DFT results

Formula; Space group; Method; Result
TlGdP₄O₁₂; C2/c, No. 15; r²SCAN; magnetization 0.33 T
C₈H₁₈Cl₃FeN₂O₆; C2, No. 5; r2SCAN+U+rVV10; magnetization 0.16 T
PbZnBP₂O₉; P1̄, No. 2; r²SCAN; magnetization 0.069 T
CuMnSbS₄; Imma, No. 74; r²SCAN; "magnetization 0.33 T; degree of spin polarisation at the Fermi energy 34 %"